Computed values

| formula | space group | case | functional | E<sub>vac</sub> − E<sub>VBM</sub> [eV] |
|---|---|---|---|---|
| MoWSnS<sub>6</sub> | Cm | nanosheet, 1 layer | r2SCAN+D3(BJ) | 6.0 |
| K<sub>2</sub>TeBr<sub>4</sub>I<sub>2</sub>(001) surface | C2/m | 6.4 Å film | GAM | 5.9 |